## Co2Ni2GeSi in P4/mmm
r²SCAN results
remark: doubtful: it includes the strain energy of another functional's geometry
ΔH$_{f}$: -0.09 eV per atom

## C15 LaFe$_{2}$ in Fd$\bar{3}$m, no. 227
GGA-PBEsol results
ΔH$_{f}$: 0.10 eV per atom

## RaSb$_{2}$O$_{6}$ in P$\bar{3}$1m, no. 162
GGA-PBEsol results
ΔH$_{f}$: -1.98 eV per atom

## GeSiO$_{4}$ in I4$_{1}$md, no. 109, ε$_{biax}$ = -3% in the (001) plane
r²SCAN results
low-frequency dielectric constant: 10.8

## Fe$_{4}$IrPdSi$_{2}$ in P$\bar{4}$m2, no. 115
DFT-LDA results
remark: doubtful: it relaxed to a cell whose proportions differ from the given one's by over 8%
volume: 11.6 Å³ per atom

## Co$_{2}$Cu$_{5}$Al in R$\bar{3}$m, no. 166, -1.5% [0001] uniaxial strain
r²SCAN results
theoretical energy band gap: 0.00 eV

## Pb$_{3}$ZrTiRuO$_{9}$ in Amm2, no. 38, ε$_{biax}$ = +2.4% in the (100) plane
PBEsol+DMFT results
maximum dynamically screened moment of a d shell in the paramagnetic state: 1.493 μB
maximum equal-time d-shell moment: 1.954 μB
quasiparticle mass renormalization: 4.063

## Pd$_{7}$Cd in Fm$\bar{3}$m, no. 225
HSE results
ΔH$_{f}$: -0.20 eV per atom

## TaWGe in P-62m
PET-OMat-S (machine-learned potential) results
incompressibility: 222 GPa

## scheelite-type barium tungstate in I4$_{1}$/a, no. 88
GGA-PBEsol results
volume: 16.6 Å³ per atom

## Cs$_{2}$TlAlCl$_{6}$ in Fm$\bar{3}$m, no. 225, ε$_{biax}$ = -1.5% in the (111) plane
GGA-PBEsol results
theoretical minimum vertical band gap: 3.893 eV

## Mg$_{2}$RhCuO$_{6}$ in R3, no. 146, +3% [11$\bar{2}$0] uniaxial strain
r²SCAN results
strain energy: 5.309 meV per atom
stress along the uniaxial loading direction (positive for tension): 5.857 GPa

## Al$_{2}$CuInO$_{5}$ in P3m1, no. 156
rev-vdW-DF2 results
volume: 10.7 Å³ per atom

## LaPtPd$_{2}$Ga$_{2}$ in Cmmm, no. 65
r²SCAN results
volume: 18.3 Å³ per atom

## Cd5SSeTe3 in Cm, +4.5% biaxial strain in the (001) plane
PBE0 results
theoretical minimum vertical band gap: 1.762 eV

## GaBAs$_{2}$ in R3m, no. 160
vdW-DF-C09 results
volume: 18.5 Å³ per atom

## CoZn in Pmmn, no. 59, fixed PdZn cell
GGA-PBEsol results
magnetization M: 0.75 Bohr magnetons per atom

## antiperovskite tetracobalt nitride, +2% [001] uniaxial strain, lateral dimensions fixed
GGA-PBEsol results
magnetization M: 1.24 Bohr magnetons per atom

## ScTi2FeO6 in R3
GGA-PBEsol results
electronic DOS in a window of about ±0.2 eV centered on the Fermi energy: 0.387 states/eV per atom
spin polarisation near the Fermi level: -98.92 %
largest atomic spin magnetic moment: 3.405 μB

## W$_{2}$Ru in I4/mmm, no. 139
r²SCAN results
refractive index at 589 nm: 2.990
refractive index at 193 nm: 1.526

## Zr$_{2}$CoSi$_{3}$ in P6$_{3}$/mmc, no. 194
DFT-LDA results
remark: doubtful: it includes the strain energy of another functional's geometry
ΔH$_{f}$: -0.82 eV per atom

## InAl$_{4}$NSb$_{4}$ in R3m, no. 160
mTASK results
electronic DOS in a window of about ±0.2 eV centered on the Fermi energy: 0.065 states/eV per atom

## thoreaulite (Ta$_{2}$SnO$_{6}$), -4.5% (010) biaxial strain, out-of-plane dimension fixed
HSE results
average nearest-neighbor distance: 1.911 Å
minimum distance from O to its nearest neighbors: 1.850 Å
first-shell O bond distance (max.): 2.108 Å

## WCoPt$_{2}$ in I4/mmm, no. 139, non-spin-polarized
GGA-PBEsol results
volume: 13.8 Å³ per atom

## tantalum trisulfide (TaS$_{3}$) in Cmcm, no. 63
SG4 results
theoretical energy band gap: 0.00 eV
experiment: TaS3 (orthorhombic, C2221): band gap = 0.14 eV (Peierls gap 2Δ of the charge-density-wave state)

## Sr$_{2}$CoZnO$_{2}$S$_{2}$ in P3m1, no. 156
WC results
volume: 18.3 Å³ per atom

## La$_{2}$AgSi in Fm$\bar{3}$m, no. 225
SG4 results
volume: 25.3 Å³ per atom

## C$_{7}$H$_{11}$NO$_{4}$ in P2$_{1}$, no. 4
r²SCAN+D3(BJ) results
lowest q = 0 optical phonon frequency ν$_{opt}$ (minus sign if imaginary): 39.00 cm^-1

## MgHf4Co5 in P4/mmm
r²SCAN results
remark: doubtful: two programs disagree under PBEsol
refractive index at 589 nm: 3.316
extinction coefficient κ (λ = 589 nm): 2.358
refractive index at 193 nm: 1.576
extinction coefficient κ (λ = 193 nm): 2.652

## Ta$_{4}$Mo in R$\bar{3}$m, no. 166
GGA-PBEsol results
remark: without LO-TO splitting
maximum zone-center phonon frequency (no LO-TO splitting): 208 cm^-1

## Hf$_{3}$Ti$_{3}$CoSeS in P$\bar{6}$, no. 174
GGA-PBEsol results
lowest q = 0 optical phonon frequency ν$_{opt}$ (minus sign if imaginary): 100.5 cm^-1

## BeCd2Se2Te in P3m1, on the lattice of BeZn2Se2Te
GGA-PBEsol results
average nearest-neighbor distance: 2.338 Å
mean bond length between the Cd site and its 4 nearest neighbours: 2.508 Å